First-principles data

A C atom (in CHO2; bonded to H and 2 O) of reacted HCOOH (split into CHO2 (on Hf) and H (on O)) on hydroxylated monoclinic HfO2 (-111) facet with 2.3 terminal OH and 2.3 μ-OH groups per nm² (coverage 0.76 × 10¹⁴ cm⁻²) was studied in HSE06 ΔSCF on r2SCAN+rVV10 geometries (remark: its lab check passed, but had no case like this; other products may be lower; less sure, as electrons probably drifted into a level that the hole pulls down), where its core-level C 1s binding energy (from the vacuum level of the adsorbate-free surface, calibrated to one measured line) equals 294.25 eV.
scission of SiCH3* into CH3* and Si* on an Si-terminated NiSi2(111) surface was studied in rev-vdW-DF2, where its C-Si distance in the transition state (breaking bond) equals 2.22 Å, its magnitude of the transition state's imaginary frequency (rigid slab) equals 274 cm-1, its net Bader charge on the adsorbate in the transition state equals -0.07 e and its zero-point correction to the forward barrier equals -0.05 eV.
An O-on-N antisite defect neighboring the H interstitial in sinoite (Si2N2O) (charge +1, spin 1/2, about C1 symmetry, nucleus: O with 2 Si at 1.60 to 1.65 Å, 2.34 Å from the atom with the most spin) was studied in HSE06 (remark: this charge is never the stable one), where its net p spin on the atom (in its PAW sphere) equals 0.022 electrons.
Al–vacancy pair on the Au sublattice in Al1 Au1 [P21/m] (lattice parameter β = 92 deg) was studied in PBEsol + transition-state theory with r2SCAN vibrations (remark: the same calculation in r2SCAN missed its lab check on diffusion in compounds; a lower path may exist; the path runs obliquely to this direction), where its log10 of the defect's own diffusion coefficient in cm²/s at 300 °C (across (100)) equals -13.7.
Within rev-vdW-DF2 on r2SCAN+rVV10 geometries, the reaction Si-Si + HF → Si-F + H-Si of one molecule with one Si-Si bond in hydrogenated amorphous silicon carbide (SiC:H) with 42% H (modelled as Si40C44H60) (at one 2.48 Å bond picked as typical, with the attacked Si bonded to 3 C and 1 Si, and the leaving Si to 3 C and 1 Si at angles of 99°, 107° and 110° to the bond) (remark: barely checked against measurements; the glass is a bond-switching model; other bonds change too; probably about 0.2 eV too low, to judge by coupled cluster on molecules; the highest of 2 saddles) is found to have a transition-state energy (relative to the free gas and the empty glass) of 1.80 eV and an activation barrier (from the molecule's lowest state beside the bond) of 2.14 eV.
Within RPBE, W [Im-3m] (relaxed [111] tensile loading at a fixed hydrostatic pressure of 8 GPa, with the pressurized crystal as the stress and strain reference) is found to have a true tensile stress (at 15% tensile strain) of 34.1 GPa, a true tensile stress (at 17.5% tensile strain) of 37.4 GPa, a true tensile stress (at 20% tensile strain) of 40.0 GPa, a true tensile stress (at 22.5% tensile strain) of 41.8 GPa, a true tensile stress (at 25% tensile strain) of 42.5 GPa and a true tensile stress (at 27.5% tensile strain) of 41.2 GPa.
the gas-phase dissociative electron attachment e⁻ + SnMe2Cl2 → SnMeCl2⁻ + CH3 was studied in r2SCAN-D4//ωB97X-D3(BJ) (remark: not checked against measurements), where its thermochemical threshold energy at 0 K equals -0.40 eV.
gaseous NbCl4(SMe) (name: tetrachloro(methanethiolato)niobium) was studied in PBE0-D3(BJ)//ωB97X-D3(BJ) (remark: not checked against measurements), where its vertical ionization energy equals 9.57 eV, its adiabatic ionization energy equals 8.71 eV, its vertical electron affinity equals 2.64 eV, its adiabatic electron affinity equals 3.01 eV and its anion vertical detachment energy equals 3.22 eV.
Within r2SCAN+rVV10, gallium-doped Hf0.5Zr0.5O2 in the polar Pca2_1 phase, Ga on 6.25% of cation sites with compensating V_O on 1.56% of O sites ((001) growth plane, 0% biaxial strain, disorder represented by a single quasi-random Hf15Zr15Ga2O63 supercell) (remark: not checked against measurements) is found to have a mean static permittivity (at fixed strain) of 24.5, a static permittivity normal to the film (at fixed strain) of 28.0, a mean optical permittivity of 4.83, a static permittivity along the long axis a (at fixed strain) of 20.2, a static permittivity along b (at fixed strain) of 25.2 and a static permittivity along the polar axis c (at fixed strain) of 28.0.
the reaction Al(iPr-amd)Cl* → Al(iPr-amd)* + Cl* on Al/Ni-terminated NiAl(110) (iPr-amd: N,N'-diisopropylacetamidinate) was studied in optB88-vdW//rev-vdW-DF2 (remark: the same calculation in rev-vdW-DF2 missed its lab check; the top lies below the separated reactants or products), where its activation barrier from the adsorbed reactant equals 0.41 eV.
Within rev-vdW-DF2, Al(CH3CH(CH2)CH3)2Br adsorbed on Al-terminated γ-TiAl(110) (remark: this method missed its lab check on binding energies; some starts fell apart, so it may be short-lived) is found to have a harmonic free energy of adsorption at 10 Pa (200 °C) of -0.05 eV, a harmonic free energy of adsorption at 10 Pa (300 °C) of 0.25 eV and a harmonic free energy of adsorption at 10 Pa (400 °C) of 0.55 eV.
the first intermediate in the aqueous oxidation of the Si-P bond of SiH2(OH)-PH2 (a cluster model of phosphorus-doped silicon) by peracetic acid (3 further explicit waters, etchant at 1 mol/L, multistep oxidation; at this point: with the bond whole after the oxidant has split) was studied in B3LYP-D4/C-PCM, where its Si-P distance (bond to the leaving group) equals 2.295 Å.
the Cl dissociation step SiCl2OC(CH3)(CHC(CH3)(O))(ad) → SiClOC(CH3)(CHC(CH3)(O))(ad) + Cl(ad) on the Si-terminated RhSi(011) slab (MnP-type bulk cell with b < a < c) was studied in harmonic transition-state theory on optB88-vdW//rev-vdW-DF2 (remark: the same calculation in rev-vdW-DF2 missed its lab check on barriers), where its log10 of the forward rate constant in s⁻¹ (200 °C) equals 10.9, its log10 of the forward rate constant in s⁻¹ (300 °C) equals 11.3, its log10 of the forward rate constant in s⁻¹ (400 °C) equals 11.5 and its log10 of the backward rate constant in s⁻¹ (300 °C, per site at unit coverages) equals 5.5.
The added Rh atom (originally bonded to 3 Rh) carrying 2 HCOO on (111) surface of rhodium with one adatom (1.55 nm^2 surface supercell) was studied in r2SCAN+rVV10 (remark: its electronic state is in doubt; r2SCAN+rVV10's magnetism here may be an artefact), where its Bader charge of the Rh atom equals 0.50 e, its total Bader charge of the ligands equals -1.15 e, its outward displacement of the Rh atom equals -0.12 Å, its length of the Rh atom's shortest bond to the surface equals 2.40 Å and its number of the Rh atom's remaining bonds to the surface equals 3.
Within PBEsol, the band of the symmetric N-H stretch of NH2 bonded to Al (one mode per cell) at the reacting site after the step N-H* + Hf(NEtMe)4 → N-Hf(NEtMe)3* + HNEtMe on NH2/H-terminated AlN(10-10) (one NH2 on each surface Al, one H on each surface N) (supercell cross-section 0.9 nm²) (remark: not checked against measurements; the product may have lower forms; rough, from few k-points) is found to have an infrared intensity (per cell, summed over both in-plane directions) of 7.3 km/mol.
Within HSE06 on r2SCAN geometries, an In atom (neighbours O at 2.11, 2.11, 2.12, 2.14 and 2.15 Å; nearest metal Ga at 3.05 Å; 4.4 Å from the defect) at an O vacancy (charge +1; the missing O was bonded to 3 In and 1 Zn; nearest metals Zn at 1.8 Å, In at 2.1 Å, In at 2.2 Å, In at 2.8 Å and Zn at 3.0 Å) in a-In–Ga–Zn–O with cation ratio In:Ga:Zn = 5:1:3 (remark: a learned potential made the glass; it may ionize in a larger cell; this form is never the stable one in HSE06) is found to have a net s spin on the atom (in its PAW sphere) of 0.008 electrons, a net p spin on the atom (in its PAW sphere) of 0.004 electrons and a net d spin on the atom (in its PAW sphere) of 0.001 electrons.